| Compound | Symmetry | Case | Functional | Result |
|---|---|---|---|---|
| alpha-magnesium dichloride | R3̄m | - | r2SCAN+D3(BJ) | directionally averaged hole effective mass (harmonic mean) 1.271 m₀ |
| Al₅GaN₆ | R3 | neutral point defect v_N (site 4 of 4), 48-atom simulation cell | DFT-PBE | average outward displacement of the defect's nearest neighbors -0.032 Å; maximum displacement of a host atom from its unrelaxed position 0.075 Å |
| TiTaMo2Si8 | C222 | neutral Mo vacancy, 24-atom cell | DFT (r2SCAN) | electronic DOS in a window of about ±0.4 eV centered on the Fermi energy 0.307 states/eV per atom |
| NbOI2 | C2 | sheet, 2 layers | PBE+D3(BJ) | cleavage energy 0.30 J m⁻² |